Simulation summary

MgO8S2Sr in R-3
functional: HSE06 hybrid DFT
lattice constant a: 4.808 Å
lattice constant c: 21.58 Å

Pd3Zn2O8 in C2/m
functional: r2SCAN meta-GGA
lattice constant a: 9.689 Å
lattice constant b: 5.918 Å
lattice constant c: 5.196 Å

Na2PtTe2 in Cmc21
functional: r2SCAN meta-GGA
lattice constant a: 3.940 Å
lattice constant b: 11.49 Å
lattice constant c: 12.13 Å

RaCd2P2 in P-3m1
functional: r2SCAN meta-GGA
lattice constant a: 4.453 Å
lattice constant c: 7.802 Å